With r2SCAN meta-GGA, we obtain for CCoHo (#131) (at 5 GPa) an electronic density of states near the Fermi level (within about 0.2 eV) of 1.746 states/eV per atom, a spin polarisation of the electronic states near the Fermi level of -81.65 % and a maximum local spin moment of 3.684 μB. Calculations on SiGe2C (P3m1) with r2SCAN meta-GGA yield an electronic density of states near the Fermi level (within about 0.2 eV) of 0.248 states/eV per atom. Calculations on Sc6MnAs2 (P-62m) with mBEEF yield an electronic density of states near the Fermi level (within about 0.2 eV) of 0.671 states/eV per atom. Calculations on C5Si4V (#160) with LAK yield an electronic density of states near the Fermi level (within about 0.2 eV) of 0.104 states/eV per atom, a spin polarisation of the electronic states near the Fermi level of 86.09 % and a maximum local spin moment of 0.961 μB. Calculations on AlFe6Ga2 (#12) with DFT-LDA yield an electronic density of states near the Fermi level (within about 0.2 eV) of 0.662 states/eV per atom, a spin polarisation of the electronic states near the Fermi level of -37.90 % and a maximum local spin moment of 2.337 μB. Calculations on GeTaV (#139) with HSE06 hybrid DFT yield an electronic density of states near the Fermi level (within about 0.2 eV) of 0.531 states/eV per atom. With r2SCAN+SOC, we obtain for Ir3Ru (#221) an electronic density of states near the Fermi level (within about 0.2 eV) of 0.935 states/eV per atom. Calculations on Ag3CoCu4 (#25) with GGA-PBEsol yield an electronic density of states near the Fermi level (within about 0.2 eV) of 0.666 states/eV per atom, a spin polarisation of the electronic states near the Fermi level of -62.03 % and a maximum local spin moment of 1.346 μB. With r2SCAN meta-GGA, we obtain for Co2Si2Y (#139) an electronic density of states near the Fermi level (within about 0.2 eV) of 0.474 states/eV per atom. Calculations on N3TiVZr (#156) with DFT-LDA yield an electronic density of states near the Fermi level (within about 0.2 eV) of 0.532 states/eV per atom. Calculations on CCoCrFeY (#47) (-4.5% biaxial strain in the (001) plane) with DFT-LDA yield an electronic density of states near the Fermi level (within about 0.2 eV) of 0.952 states/eV per atom and a maximum local spin moment of 0.000 μB. With LAK, we obtain for Ru2Si4TaTi (#99) an electronic density of states near the Fermi level (within about 0.2 eV) of 0.579 states/eV per atom. Calculations on FeRh2Sr2 (#71) with GGA-PBEsol (remark: not the ground state) yield an electronic density of states near the Fermi level (within about 0.2 eV) of 0.897 states/eV per atom, a spin polarisation of the electronic states near the Fermi level of -34.17 % and a maximum local spin moment of 2.768 μB. With GGA-PBEsol, we obtain for ordered Ta1.5Nb0.5WCo (#25) (on the lattice of Ta3NbW2Ru2) an electronic density of states near the Fermi level (within about 0.2 eV) of 0.930 states/eV per atom, a spin polarisation of the electronic states near the Fermi level of 13.61 % and a maximum local spin moment of 1.010 μB. Calculations on Nb2Ta5 (#139) with MS1 yield an electronic density of states near the Fermi level (within about 0.2 eV) of 1.369 states/eV per atom. With r2SCAN meta-GGA, we obtain for PtTa8 (#139) an electronic density of states near the Fermi level (within about 0.2 eV) of 0.710 states/eV per atom. Calculations on AsC2Hf4Mg (#187) (+1.6% uniaxial strain along [0001]) with GGA-PBEsol yield an electronic density of states near the Fermi level (within about 0.2 eV) of 0.626 states/eV per atom, a strain energy of 2.138 meV/atom and a uniaxial normal stress (compression negative) of 2.776 GPa. Calculations on scandium disilicide (#63) with r2SCAN meta-GGA yield an electronic density of states near the Fermi level (within about 0.2 eV) of 0.356 states/eV per atom. With r2SCAN+SOC, we obtain for AgSr5 (#123) (+2% biaxial strain in the (100) plane) an electronic density of states near the Fermi level (within about 0.2 eV) of 1.121 states/eV per atom. With DFT-LDA, we obtain for Hf5In3 (#65) an electronic density of states near the Fermi level (within about 0.2 eV) of 0.701 states/eV per atom. With r2SCAN meta-GGA, we obtain for vanadium sesquisulfide (#167) an electronic density of states near the Fermi level (within about 0.2 eV) of 0.508 states/eV per atom. Calculations on NiPt2Ta (#139) (+3% uniaxial strain along [001]) with GGA-PBEsol yield an electronic density of states near the Fermi level (within about 0.2 eV) of 0.407 states/eV per atom, a ⟨v_F⟩ of 5.093 10⁵ m/s, a strain energy of 10.52 meV/atom and a uniaxial normal stress (compression negative) of 8.116 GPa. Calculations on MnFeGe (Pmmn) (+2.4% biaxial strain in the (001) plane, other dimensions held) with HSE06 hybrid DFT yield an electronic density of states near the Fermi level (within about 0.2 eV) of 0.396 states/eV per atom, a spin polarisation of the electronic states near the Fermi level of -5.03 % and a maximum local spin moment of 3.786 μB. With MS2, we obtain for Nb2MoSe4Te2 (P3m1) an electronic density of states near the Fermi level (within about 0.2 eV) of 0.789 states/eV per atom. Calculations on S4Sn3Te2 (#164) with DFT-LDA yield an electronic density of states near the Fermi level (within about 0.2 eV) of 0.298 states/eV per atom. Calculations on AgNb2 (#129) with vdW-DF2 yield an electronic density of states near the Fermi level (within about 0.2 eV) of 0.917 states/eV per atom. With optPBE-vdW, we obtain for HfSiW (#189) an electronic density of states near the Fermi level (within about 0.2 eV) of 0.998 states/eV per atom. Calculations on rutile-type iridium dioxide (+2.25% shear strain between [110] and [001]) with HISS yield an electronic density of states near the Fermi level (within about 0.2 eV) of 0.362 states/eV per atom, a strain energy of 2.106 meV/atom and a shear stress of 2.869 GPa. Calculations on Fe2Pd (#164) (on the lattice of Fe2Ni) with r2SCAN meta-GGA yield an electronic density of states near the Fermi level (within about 0.2 eV) of 0.827 states/eV per atom, a spin polarisation of the electronic states near the Fermi level of -72.22 % and a maximum local spin moment of 3.077 μB. Calculations on Ga2Ge2Te5 (#164) with DFT-LDA yield an electronic density of states near the Fermi level (within about 0.2 eV) of 0.353 states/eV per atom. With GGA-PBEsol, we obtain for Co4Mn3Pt (#115) (remark: doubtful) an electronic density of states near the Fermi level (within about 0.2 eV) of 1.067 states/eV per atom and a spin polarisation of the electronic states near the Fermi level of -42.08 %. Calculations on hexagonal close-packed ruthenium metal (-0.75% uniaxial strain along [11-20]) with GGA-PBEsol yield an electronic density of states near the Fermi level (within about 0.2 eV) of 0.789 states/eV per atom, a ⟨v_F⟩ of 6.616 10⁵ m/s, a strain energy of 1.434 meV/atom and a uniaxial normal stress (compression negative) of -4.250 GPa.